First-principles data

With r²SCAN molecular dynamics, we obtain for the recoil ejection of Al from the surface of reconstructed variant of OH-bearing amorphous Al2O3 (kick along the outward normal to the Al atom, which has 4 Al-O bonds to the surface and lies 3.04 Å below the highest atom, 1.11 nm² cell at 0 K, one trajectory after a recoil of 20.33 eV) (remark: a learned potential made the glass) an upward displacement of the Al atom at 42.95 fs of 3.53 Å, an upward displacement of the Al atom at 53.45 fs of 4.04 Å, an upward displacement of the Al atom at 64.81 fs of 4.52 Å and an upward displacement of the Al atom at 78.26 fs of 5.03 Å.
With r²SCAN molecular dynamics, we obtain for the recoil ejection of Al from the surface of pristine Al(110) (kick along the outward normal to the Al atom, which has 11 Al-Al bonds to the surface and lies 1.28 Å below the highest atom, 0.90 nm² cell at 0 K, one trajectory after a recoil of 5.462 eV) an upward displacement of the Al atom at 8.59 fs of 0.53 Å, an upward displacement of the Al atom at 17.82 fs of 1.07 Å, an upward displacement of the Al atom at 25.88 fs of 1.52 Å, an upward displacement of the Al atom at 35.66 fs of 2.06 Å, an upward displacement of the Al atom at 43.9 fs of 2.50 Å and an upward displacement of the Al atom at 54.2 fs of 3.04 Å.